DFT results

We ran r2SCAN meta-GGA on C-site B complexed with H in the vicinity of the interface between SiO2 and basal-plane 4H-SiC (1.3 Å deep in 4H-SiC, interface 1, Si-face (0001) 4H-SiC/SiO2) (remark: one site in one model; its depth differs with its charge; not checked against measurements) and found that its binding energy (positive if bound) relative to interstitial H 7.0 Å into the 4H-SiC (Fermi level at the VBM of 4H-SiC) is 1.74 eV, its binding energy (positive if bound) relative to interstitial H 7.0 Å into the 4H-SiC (Fermi level at mid-gap of 4H-SiC) is 2.16 eV and its binding energy (positive if bound) relative to interstitial H 7.0 Å into the 4H-SiC (Fermi level at the CBM of 4H-SiC) is -0.26 eV.